Simulation summary

Crystal; Case; Method; Remark; Result
bare Co(0001); "C atom (in C6H6N; bonded to H and 2 C, and to 2 Co of the surface) of the adsorbed product of the step aniline → NHPh* + H* (aniline dissociates at a bond to H), coverage 1.19 per nm²"; RPBE ΔSCF on r2SCAN+rVV10 geometries; "its lab check passed, but had no case like this; the product may have lower forms"; carbon 1s electron binding energy below the Fermi level after calibration against a single experimental peak 284.65 eV
amorphous indium-gallium oxide (1:1 In:Ga); "In atom (bonded to 5 O; 3.55 Å from the defect) at interstitial H (charge -1; as H on metal; nearest metals Ga at 1.8 Å, In at 2.0 Å, In at 2.7 Å, In at 3.1 Å and In at 3.4 Å)"; HSE06 on r2SCAN geometries; "such values missed their lab check, which had only other elements; a learned potential made the glass; usually not the lowest form at this charge; includes a lasting rearrangement of the glass"; QCC C_Q for In-115 -228 MHz
interface between hcp Ti(0001) and hcp Ru(0001); mean of 3 small samples, listed from the bottom up, matched at 13:16 surface cells, strained by up to 1.1%, each crystal's close-packed rows turned from the last one's by 14°, with about 25% of the atoms exchanged at random between the two interfacial planes; r2SCAN + Landauer transport; "this method missed its lab check on sharp joins of pure metals; the mixing is imposed, and needn't be stable; may not be converged"; resistance-area product 1.87 fΩ m²
gas-phase dissociative ionization e⁻ + SiH2(thf) → SiH(thf) + H⁺ + 2 e⁻; thf: tetrahydrofuran; ωB97M-V//ωB97X-D3(BJ); not checked against measurements; Eth (thermochemical, 0 K) 16.81 eV
amorphous Ga₂O₃ (a-Ga₂O₃); "Ga atom (bonded to 5 O; 3.73 Å from the defect) at interstitial H (charge -1; as H on metal; nearest metals Ga at 1.6 Å, Ga at 2.3 Å, Ga at 2.6 Å, Ga at 2.7 Å and Ga at 3.1 Å)"; LAK on r2SCAN geometries; "such values missed their lab check; a learned potential made the glass; usually not the lowest form at this charge; includes a lasting rearrangement of the glass"; C_Q(⁷¹Ga) -17.7 MHz
hydroxylated monoclinic HfO2(-111), with 2.3 terminal OH and 2.3 bridging OH per nm²; Si atom (bonded to 4 O, and to 2 O of the surface) of intact adsorbed Si(OEt)4, coverage 0.76 per nm²; r2SCAN on r2SCAN+rVV10 geometries; -; "Si Bader charge (ground state) 3.23 e; Q_Bader of Si (final state, incl. core-hole charge) 3.31 e; Bader electrons gained by the adsorbate upon core-hole creation (overestimates the charge transfer) 0.38"
amorphous indium-zinc oxide (1:5 In:Zn); "Zn atom (bonded to 4 O; 2.74 Å from the defect) at interstitial H (charge +1; as a hydroxyl; nearest metals Zn at 2.4 Å, Zn at 2.4 Å, Zn at 2.6 Å, Zn at 2.7 Å and Zn at 2.7 Å)"; r²SCAN; "not checked against measurements; a learned potential made the glass; without the cell's charged background, about 0.2 eV higher per unit of positive charge; with the core hole its sign may differ"; "initial-state contribution to the Zn 1s binding energy shift from the average over Zn atoms in the defect-free film 0.00 eV; Zn 1s binding energy shift in the initial-state approximation, relative to the same atom without the defect 0.18 eV"
gaseous MoO2(CH3CH(CH3)O)Cl; -; ωB97X-D3(BJ); -; total dipole moment 4.16 D